Calculations on an adsorbed aluminum cluster of 4 atoms on clean TaC(100) (energetically best arrangement flat on the substrate) with r2SCAN+rVV10 yield a minimum Al-Al interatomic distance in the cluster of 2.96 Å, a d_min(C_surf) of 2.03 Å, a net Bader charge of the cluster of 2.26 e, a sum of the Hirshfeld spin moments of the cluster atoms of 0.0 Bohr magnetons and a metal–support adhesion energy of the whole cluster, with the free cluster held in its adsorbed shape (positive if bound) of 9.01 eV.